Calculated properties

- CaVSe3 (space group Pnma): r²SCAN enthalpy of formation -1.29 eV/atom
- InBi2Te4 (space group No. 166), R-3m order with 20% unlike pairs: PET-OMat-S (machine-learned potential) (remark: doubtful: it includes the strain energy of another functional's geometry) enthalpy of formation -0.21 eV/atom
- Sb4TeSe3Cl4 (space group P3m1): LDA+SOC (remark: doubtful: it includes the strain energy of another functional's geometry) enthalpy of formation -0.55 eV/atom
- Ca2Pd2TeSeO12 (space group No. 5): LDA (remark: doubtful: it includes the strain energy of another functional's geometry) enthalpy of formation -1.67 eV/atom
- Nb4Ag3 (space group P6/mmm): PET-MAD-S 1.6 (machine-learned potential) enthalpy of formation 0.33 eV/atom
- PuSb (space group No. 123): PBEsol enthalpy of formation -0.75 eV/atom [experiment: PuSb (Fm-3m): formation enthalpy = -150 kJ/mol (298 K)]
- TaCoNi2 (space group No. 123): OFR2 enthalpy of formation -0.31 eV/atom
- Lu2Si2Se7 (space group No. 12): PBEsol enthalpy of formation -0.83 eV/atom
- Ga6NP4As (space group No. 156): LDA (remark: doubtful: it includes the strain energy of another functional's geometry) enthalpy of formation -0.30 eV/atom
- Rb3NbSeTe3 (space group R3m): r²SCAN enthalpy of formation -1.08 eV/atom
- NbGeC2 (space group No. 156): PBEsol enthalpy of formation 0.31 eV/atom
- Nb4Pd3PtSi8 (space group No. 121): PET-OMat-S (machine-learned potential) enthalpy of formation -0.50 eV/atom
- Ba2GaTaO6 (space group Fm-3m): WC (remark: doubtful: it includes the strain energy of another functional's geometry) enthalpy of formation -2.81 eV/atom
- PuSi3 (space group No. 123): PBEsol enthalpy of formation -0.59 eV/atom
- TiNbNi2Cu (space group No. 40): r²SCAN enthalpy of formation -0.18 eV/atom
- Ba2Sc2O5 (space group No. 123): PBEsol enthalpy of formation -3.21 eV/atom